Computed values

When Al(Me-amd)(CH3) adsorbed on Al-terminated θ-CuAl2(001) (Me-amd: N,N'-dimethylacetamidinate) is calculated with rev-vdW-DF2, the work function change upon adsorption at one adsorbate per 1.46 nm² is -0.34 eV and the harmonic ν$_{max}$ of the adsorbate is 3012 cm-1.